First-principles data

Calculations on hexagonal Lu3K2CsO6 (P63/mmc, #194) with HSE yield a computed minimum direct energy gap of 4.70 eV, a crystal density of 7.13 g/cm³ and an energy above the convex hull of competing phases of 7 meV per atom.